Calculated properties

Ba2PbSn3O9 (P4/mmm), +3% uniaxial strain along [100] by MACE-MPA-0 (machine-learned potential) => strain-induced change in total energy 7.449 meV atom⁻¹, axial stress under uniaxial loading (tensile positive) 5.314 GPa
CdSnS₃ (R32), applied [0001]–[112̄0] shear of +1.5% by SevenNet-0 (machine-learned potential) => strain-induced change in total energy 0.199 meV atom⁻¹, σ_shear 0.186 GPa